{"formula": "Co3NiSiGe", "sg": "Pmn21", "xc": "MACE-MPA-0 (machine-learned potential)", "formation energy per atom [eV per atom]": -0.3}
{"formula": "BiAlPbBaO6", "sg": "F-43m", "xc": "DFT-LDA", "remark": "doubtful: it includes the strain energy of another functional's geometry", "formation energy per atom [eV per atom]": -2.1}
{"formula": "Ti2ZrHf6", "sg": "P6/mmm", "xc": "r2SCAN meta-GGA", "formation energy per atom [eV per atom]": 0.1}
{"formula": "Cu3Si", "sg": "P63/mmc", "xc": "r2SCAN+D4", "formation energy per atom [eV per atom]": -0.1, "experiment": "Cu3Si (phase not stated): formation enthalpy = -13.6 kJ/mol"}
{"formula": "ordered Cs0.25Rb0.75ScS2", "sg": "R3m", "xc": "r2SCAN meta-GGA", "formation energy per atom [eV per atom]": -2.0}
{"formula": "AlGa2Ni3", "sg": "P-3m1", "xc": "BLYP", "remark": "doubtful: it includes the strain energy of another functional's geometry", "formation energy per atom [eV per atom]": -0.3}
{"formula": "Hg6SeSTe4", "sg": "Cm", "xc": "SCAN", "remark": "doubtful: it includes the strain energy of another functional's geometry", "formation energy per atom [eV per atom]": -0.2}
{"formula": "V9Cu", "sg": "Cmmm", "xc": "HSE06 hybrid DFT", "remark": "doubtful: it includes the strain energy of another functional's geometry", "formation energy per atom [eV per atom]": 0.0}
{"formula": "SnCdAsSb", "sg": "Cc", "xc": "PET-OMat-S (machine-learned potential)", "formation energy per atom [eV per atom]": -0.1}
{"formula": "TaZr2SiC4", "sg": "P3m1", "xc": "PET-MAD-S 1.6 (machine-learned potential)", "formation energy per atom [eV per atom]": -0.2}
{"formula": "NiFe3Mn8As4", "sg": "P-43m", "xc": "GGA-PBEsol", "remark": "doubtful", "formation energy per atom [eV per atom]": -0.1}
{"formula": "Ir2Sc3Mg", "sg": "P4/mmm", "xc": "GGA-PBEsol", "formation energy per atom [eV per atom]": -0.7}